First-principles data

[optB88-vdW] Mg-La-Y compound Mg9LaY2 in C2/m, Mg_Y^{0}, simulation box of 36 atoms: density of states within about 0.4 eV of the Fermi level = 0.751 states/eV per atom
[PBEsol+SOC] Co2VSiGe in Cmcm: density of states within about 0.4 eV of the Fermi level = 1.029 states/eV per atom, largest spin moment on one atom = 0.786 μB, largest orbital moment on one atom, in size = 0.004 μB
[WC] Ba-Rh-Pd-Bi compound BaRhPdBi2 in P-1, Sb_Bi (5-fold site), on 1 of 12 sublattice sites: density of states within about 0.4 eV of the Fermi level = 0.609 states/eV per atom
[HSEsol] Ru-Rh-Co-Al compound Ru2Rh3CoAl6 in I4/mmm, Co_Rh^{0} (site 1 of 2), simulation box of 24 atoms (remark: doubtful): density of states within about 0.4 eV of the Fermi level = 0.197 states/eV per atom
[DFT (PBEsol)] Ta3AlB8 (tantalum aluminum boride) in P6/mmm, Ti_Ta (site 1 of 2), on 1 of 12 sublattice sites: density of states within about 0.4 eV of the Fermi level = 0.242 states/eV per atom
[r2SCAN+D3(BJ)] ordered Hf0.5Zr0.5S1.25Te0.75 in P1, V_S^{0} (site 2 of 5), simulation box of 24 atoms: density of states within about 0.4 eV of the Fermi level = 0.392 states/eV per atom
[DFT (PBEsol)] Pt-Pd compound Pt2Pd7 in P-62m, Pd_Pt^{0}, simulation box of 27 atoms: density of states within about 0.4 eV of the Fermi level = 1.732 states/eV per atom
[DFT (PBEsol)] Hf3ZrTi2N6 in P1, neutral Hf vacancy (site 2 of 3), 36-atom cell: density of states within about 0.4 eV of the Fermi level = 0.321 states/eV per atom
[DFT (PBEsol)] La2ScZn in P4mm, neutral H interstitial, 32-atom cell: density of states within about 0.4 eV of the Fermi level = 1.133 states/eV per atom
[hybrid DFT (HSE06)] SrRu2GeAs in I4mm: density of states within about 0.4 eV of the Fermi level = 0.347 states/eV per atom
[DFT (r2SCAN)] delta′-niobium mononitride, Rh_Nb, on 1 of 18 sublattice sites: density of states within about 0.4 eV of the Fermi level = 0.208 states/eV per atom
[optPBE-vdW] TaW4S8Se2 in P1 (remark: doubtful: the average over energy may be far from the value at the Fermi level itself, and can even change the other way): density of states within about 0.4 eV of the Fermi level = 0.248 states/eV per atom
[optPBE-vdW] Ca5NbN4F2 in Amm2: density of states within about 0.4 eV of the Fermi level = 0.201 states/eV per atom
[r2SCAN+SOC] Ba2PtCu in R3m: density of states within about 0.4 eV of the Fermi level = 0.702 states/eV per atom
[DFT-LDA] Sc9Ga3O2 in P-3m1: density of states within about 0.4 eV of the Fermi level = 0.846 states/eV per atom
[DFT (r2SCAN)] Sr2NiPt3Si4 (strontium nickel platinum silicide) in P-4m2: density of states within about 0.4 eV of the Fermi level = 0.492 states/eV per atom
[AM05] Ti4AuN3 (titanium gold nitride) in P63/mmc, B_N (site 2 of 2), 16.7% B-doped: density of states within about 0.4 eV of the Fermi level = 0.530 states/eV per atom
[DFT (r2SCAN)] MgCu2O3 (magnesium copper oxide) in Pmmn, N_O (4-fold site), on 1 of 24 sublattice sites: density of states within about 0.4 eV of the Fermi level = 0.321 states/eV per atom
[HSEsol] Sr-Ca-Mg compound Sr14CaMg in P4/mmm, H_i^{0}, simulation box of 32 atoms: density of states within about 0.4 eV of the Fermi level = 0.989 states/eV per atom
[BLYP] HfCoGe2 in P4/nmm, W substituting for Hf, 1 in 8: density of states within about 0.4 eV of the Fermi level = 0.628 states/eV per atom
[DFT (PBEsol)] ordered In0.75Al0.25As0.25Sb0.75 in P3m1, Zn_Al, on 1 of 4 sublattice sites: density of states within about 0.4 eV of the Fermi level = 0.158 states/eV per atom
[MS-PBEl] Hf-Zr-In compound Hf3ZrIn3 in P63/m: density of states within about 0.4 eV of the Fermi level = 0.709 states/eV per atom
[WC] Pd-In compound Pd3In in Pm-3m, Ag_In, on 1 of 8 sublattice sites: density of states within about 0.4 eV of the Fermi level = 0.806 states/eV per atom
[DFT (PBEsol)] V-Ni-Pd compound V4Ni2Pd in Cmmm: density of states within about 0.4 eV of the Fermi level = 1.103 states/eV per atom, highest zone-centre vibration of the computed cell = 407.4 cm⁻¹, energy of mixing from V4Ni3 and V4Pd3 in the P6/mmm structure = 5.181 meV/atom
[optB88-vdW] Nb3Ru5B2 in P4/mbm, neutral Ru vacancy (4-fold site), 40-atom cell: density of states within about 0.4 eV of the Fermi level = 0.351 states/eV per atom
[vdW-DF3-opt1] Ta2WN3 (tantalum tungsten nitride) in P3, V_Ta^{0} (6-fold site), simulation box of 36 atoms: density of states within about 0.4 eV of the Fermi level = 0.222 states/eV per atom
[DFT (PBEsol)] Ca-Au-Ag-In compound Ca4AuAg2In in R-3m, La_Ca (14-fold site), on 1 of 16 sublattice sites: density of states within about 0.4 eV of the Fermi level = 0.597 states/eV per atom
[optB88-vdW] Pt-Pd compound PtPd5 in C2/m, N_i^{0}, simulation box of 36 atoms: density of states within about 0.4 eV of the Fermi level = 1.485 states/eV per atom
[r2SCAN+SOC] Mg-Hf-Zn compound MgHfZn2 in Fm-3m: density of states within about 0.4 eV of the Fermi level = 0.304 states/eV per atom
[HISS] HfIrGe in P63mc, neutral Hf vacancy, 36-atom cell: density of states within about 0.4 eV of the Fermi level = 0.432 states/eV per atom
[r2SCAN+D3(BJ)-ATM] Ba5La3S8 (barium lanthanum sulfide) in R-3m, Br_S (next to 4 Ba and 2 La), on 1 of 16 sublattice sites: density of states within about 0.4 eV of the Fermi level = 0.390 states/eV per atom
[DFT (r2SCAN)] Au12Ag3Al in P4/mmm, In substituting for Au (site 2 of 5), 1 in 24: density of states within about 0.4 eV of the Fermi level = 0.275 states/eV per atom